When orthorhombic CoNi7Al8 (Pmmm) is calculated with PBEsol (remark: doubtful: it includes the strain energy of another functional's geometry), the formation energy is -0.6 eV atom⁻¹.
We ran PBE on VZrC2 (P4/nmm) (remark: doubtful) and found that its DOS within ~0.2 eV of EF is 0.492 states/eV per atom.
When orthorhombic ordered Ge0.8Si0.2 (Imma) ((001) biaxial strain, ε = +3%) is calculated with PBEsol (remark: doubtful), the strain energy per atom is 15.04 meV per atom.
We ran r2SCAN on Ba2NiWO6 (Fm-3m) and found that its formation energy is -2.7 eV atom⁻¹.